DFT results

According to r²SCAN+D3(BJ), TiSbSe4 in C2/m has a lattice parameter a of 13.76 angstrom, a unit-cell edge length b of 3.690 angstrom, a cell parameter along the c axis of 6.600 angstrom, a crystal density of 5.479 g/cm³, an average nearest-neighbour interatomic distance of 2.601 angstrom and a cell angle beta (conventional cell) of 118.6 deg.
According to GGA-PBEsol, Zn substituting for Li in LiNbO2 in P63/mmc (1 in 8) has a substitutional energy of 4.49 eV.
At the GGA-PBEsol level, Sb substituting for Sn (site 3 of 4) in Sn4Ge11Si in P3m1 (1 in 12) shows a density of states N(E) averaged over approximately E_F ± 0.4 eV of 0.212 states/eV per atom.
According to r²SCAN+rVV10+SOC, Pb substituting for Bi in YAuBi2 in P4/mmm (1 in 16) has a density of states N(E) averaged over approximately E_F ± 0.4 eV of 0.445 states/eV per atom.
According to HSE06 hybrid DFT, the (010) face of orthorhombic Ti2Al in Pnma, orthorhombic (slab thickness = 9.0 Å) has a density of states N(E) averaged over approximately E_F ± 0.2 eV of 0.720 states/eV per atom.
At the DFT-LDA level, Cu-site Ni in tetragonal CuBS2 in I-42d, tetragonal (1 in every 8 substituted) shows a theoretical energy gap between occupied and unoccupied states of 0.057 eV.
At the SevenNet-0 (machine-learned potential) level, N substituting for O in Cs4PtO4 in I4/m (1 in 16) shows a substitutional energy of 3.93 eV.
At the HSE06 hybrid DFT level, a neutral K vacancy in K2B2S7 in P-1 (44-atom cell, from the pure elements) (remark: doubtful: it includes the strain energy of another functional's geometry) shows an energy of formation of 4.00 eV.
According to vdW-DF, a free-standing 2D crystal of orthorhombic CoTeBr in Pmmn, orthorhombic (number of layers: 1) (remark: doubtful: it includes the strain energy of another functional's geometry) has an E_f of -0.15 eV per atom.
At the HSE06+D3(BJ) level, a free-standing 2D crystal of orthorhombic NbMoSe3Te in Pmn2_1, orthorhombic (2 layers thick) (remark: doubtful) shows a work function φ of 5.70 eV.
According to r2SCAN meta-GGA, Na-site Li (4-fold site) in monoclinic Na2Ga2O2SSe in Pm, monoclinic (1 in every 8 substituted) has a theoretical largest energy gap near the Fermi level of 2.976 eV and a theoretical energy gap between occupied and unoccupied states of 2.976 eV.
At the GGA-PBEsol level, Ta substituting for Sn in stannite Cu2CdSnSe4 in I-42m (1 in 4) (remark: doubtful) shows a net spin magnetisation per cell of 0.481 μ_B and a largest single-site spin moment (m_max) of 0.192 μ_B.